Calculated properties

## C (Fd3̄m), biaxially strained by -1% in the (001) plane
DFT-PBEsol results
static k value: 5.8
measured: unstrained C (diamond, Fd-3m): static permittivity = 5.7 (dc)